Na$_3$BeF$_5$ in P$\bar{4}$3m / DFT (r2SCAN) / atomic volume 12.3 Å3/atom
LaWB$_4$ in P6/mmm / DFT (r2SCAN) / atomic volume 10.8 Å3/atom
ThIrPd$_2$ in P4/mmm / DFT-PBEsol / atomic volume 17.7 Å3/atom
GdRu$_2$Sb in Fm$\bar{3}$m / DFT (r2SCAN) / atomic volume 17.8 Å3/atom
Be2SnSiP4 in I-4 / hybrid DFT (HSE06) / atomic volume 18.1 Å3/atom
LuWB$_4$ in Pbam / hybrid DFT (HSE06) / atomic volume 10.2 Å3/atom
PF$_3$ in Pa$\bar{3}$ / HSE06+D3 / atomic volume 17.8 Å3/atom
HfNbN in P4/mmm / DFT-PBEsol / atomic volume 13.6 Å3/atom
Ag$_2$Ni$_3$Mn$_3$FePt(AsO$_4$)$_2$(PO$_4$)$_4$ in P2 / r2SCAN+U / atomic volume 11.4 Å3/atom
Hg$_2$SiTe$_4$ in I$\bar{4}$ / r2SCAN+rVV10 / atomic volume 32.0 Å3/atom
YAg$_3$S$_3$ in R$\bar{3}$ / DFT (r2SCAN) / atomic volume 21.5 Å3/atom
Hf$_2$AsN$_2$ in R$\bar{3}$m / vdW-DF3-opt2 / atomic volume 15.2 Å3/atom